Computed values

r²SCAN gives NaBePO4 (space group I-4) a density of 2.71 g/cm³, an energy above competing phases of 11 meV/atom and a cohesive energy of 5.47 eV/atom. When NaBePO4 (beryllonite, P21/c) is measured, the density is 2.82 g/cm³ (approximate, from specific gravity).
r²SCAN predicts that NaAg2F6 (space group P1) has a density of 4.23 g/cm³, an energy above competing phases of 77 meV/atom, a cohesive energy of 2.97 eV/atom and a states at Fermi level of 0.22 per eV per atom.
r²SCAN gives Cu2Pd3F10 (space group P21/c) a density of 5.45 g/cm³, an energy above competing phases of 19 meV/atom and a cohesive energy of 3.49 eV/atom.
PBE predicts that Nb6SnSb (space group Pm-3) has a density of 8.86 g/cm³, an energy above competing phases of -2 meV/atom, a cohesive energy of 6.21 eV/atom and a states at Fermi level of 1.20 per eV per atom.
r²SCAN predicts that KB3F9(BF4) (space group R3) has a density of 2.20 g/cm³, an energy above competing phases of 23 meV/atom and a cohesive energy of 5.12 eV/atom.
r²SCAN gives HfTi2Ni9 (space group Cmcm) a density of 9.42 g/cm³, an energy above competing phases of 6 meV/atom, a cohesive energy of 5.27 eV/atom and a states at Fermi level of 0.16 per eV per atom.
r²SCAN predicts that perovskite RbMnF3 has a density of 4.32 g/cm³, an energy above competing phases of -27 meV/atom and a cohesive energy of 4.33 eV/atom. In the lab, it shows a density of 4.356 g/cm³ (single crystal).
r²SCAN+rVV10 predicts that brucite-type Co(OH)2 has a density of 3.96 g/cm³, an energy above competing phases of 50 meV/atom and a cohesive energy of 4.16 eV/atom. In the lab, it shows a density of 3.81 g/cm³ (β, C6 type).
r²SCAN gives LiNbNi2As2 (space group I-42d) (treated as non-magnetic) a density of 6.82 g/cm³ and a cohesive energy of 4.45 eV/atom.
PBE predicts that Mg2In2Te5 (space group C2) has a density of 4.61 g/cm³, an energy above competing phases of 18 meV/atom and a cohesive energy of 2.75 eV/atom.
r²SCAN gives BaCdAsF (space group P4/nmm) a density of 6.08 g/cm³, an energy above competing phases of -20 meV/atom and a cohesive energy of 3.81 eV/atom.
r²SCAN predicts that LuYAu2Si2 (space group P-6m2) has a density of 10.04 g/cm³, an energy above competing phases of 0 meV/atom, a cohesive energy of 4.98 eV/atom and a states at Fermi level of 0.29 per eV per atom.
r²SCAN+rVV10 predicts that GdPtCu3Zn (space group R3m) has a density of 11.57 g/cm³, an energy above competing phases of 42 meV/atom, a cohesive energy of 4.53 eV/atom and a states at Fermi level of 0.29 per eV per atom.
r²SCAN+U gives MnF3 (space group C2/c) a density of 3.66 g/cm³ and an energy above competing phases of -91 meV/atom. When it is measured, the density is 3.701 g/cm³ (monoclinic, VF3 type, powder, 291 K, X-ray diffraction).
r²SCAN+D4 gives C3PN3 (space group R3m) a density of 1.11 g/cm³ and an energy above competing phases of 840 meV/atom.
r²SCAN+rVV10 gives Cs2KAcI6 (space group P21/c) a density of 4.26 g/cm³, an energy above competing phases of 44 meV/atom and a cohesive energy of 3.28 eV/atom.
r²SCAN+U gives Ba4FeO5 (space group Pmmm) a density of 5.96 g/cm³.
r²SCAN predicts that Li2Ba2Ca (space group I4/mmm) has a density of 2.50 g/cm³, a cohesive energy of 1.78 eV/atom and a states at Fermi level of 0.82 per eV per atom.
PBE predicts that NaLi3Cl4 (space group Pm-3m) has a density of 2.05 g/cm³, an energy above competing phases of 51 meV/atom and a cohesive energy of 3.27 eV/atom.
r²SCAN+rVV10 gives AgTaCl7 (space group P-1) a density of 3.77 g/cm³, an energy above competing phases of 15 meV/atom and a cohesive energy of 3.58 eV/atom.
PBE gives Cs2TlPb2 (space group C2/c) a density of 5.25 g/cm³, an energy above competing phases of 26 meV/atom and a cohesive energy of 2.05 eV/atom.
r²SCAN+rVV10 gives Th3ON2Te3 (space group I4/mmm) a density of 9.00 g/cm³, a cohesive energy of 6.44 eV/atom and a states at Fermi level of 0.319 per eV per atom.
r²SCAN predicts that TaPdB (space group Cmcm) has a density of 13.35 g/cm³, a cohesive energy of 6.75 eV/atom and a states at Fermi level of 0.345 per eV per atom.
r²SCAN+D4 gives Hg(CN)2 (space group I-42d) a density of 4.15 g/cm³ and an energy above competing phases of 571 meV/atom. Experimentally, it has a density of 4 g/cm³ (tetragonal, 298 K).